DFT results

Formula & Space group & Functional & Result \\
\hline
C8H11NO7 & P-1 & r²SCAN+rVV10 & hydrostatic pressure coefficient of the energy gap -52.2 meV/GPa; calculated dE_g/d ln V 1.02 eV; calculated slope of the minimum direct gap vs. ln(V/V$_{0}$) 1.02 eV; K 19.6 GPa \\
LiPuZrSe4 & Imma & r²SCAN+rVV10 & volume magnetization μ$_{0M}$ 0.31 T; spin polarization at the Fermi level 88 % \\